compound & space group & system & functional & result & experimental value \\
\hline
NaCl-type OSr & - & +2% biaxial strain in the (110) plane & HSE06+BSE & binding energy E$_{bind}$ of the lowest momentum-direct exciton 0.436 eV; photon energy of the first optically allowed exciton resonance 4.412 eV; 589 nm refractive index with excitonic contributions included 2.073 & unstrained OSr (rock-salt, Fm-3m): refractive index = 1.87 (at 589 nm) \\
F$_{4}$Pb & C2/c & - & G0W0+BSE & binding energy E$_{bind}$ of the lowest momentum-direct exciton 0.899 eV & - \\
FO$_{2}$SeTl & P2$_{1}$/m & - & HSE06+BSE & binding energy E$_{bind}$ of the lowest momentum-direct exciton 1.257 eV; photon energy of the first optically allowed exciton resonance 2.701 eV; 589 nm refractive index with excitonic contributions included 2.096 & - \\
C$_{6}$F$_{6}$ & P2$_{1}$/c & - & HSE06+BSE & binding energy E$_{bind}$ of the lowest momentum-direct exciton 2.152 eV; 589 nm refractive index with excitonic contributions included 1.670 & - \\